First-principles data

We ran PBE0-D3(BJ)/SMD//B3LYP-D4 with 12 explicit outer waters on the ionization equilibrium [Sr(C6H5O7)(H2O)5]⁻ ⇌ H⁺ + [Sr(C6H5O7)(OH)(H2O)4]²⁻ in water (ligand, in any protonation state: citrate) (remark: the same calculation in ωB97M-V/SMD missed its lab check; the method's mean absolute error on like measurements is 2.2 log units) and found that its pK_a at 25 °C is 14.9.
We ran ωB97M-V/SMD//B3LYP-D4 with no outer waters and a literature proton hydration energy on the loss of H⁺ and 2 H2O from [Ba(C4H5O6)(H2O)8]⁺ in water to give [Ba(C4H4O6)(H2O)6] (ligand, in any protonation state: L-tartrate) (remark: this method missed its lab check; the method's mean absolute error on like measurements is 4.1 log units) and found that its pK_a at 25 °C is 0.9 and its standard reaction Gibbs energy at 25 °C is 5.4 kJ mol⁻¹.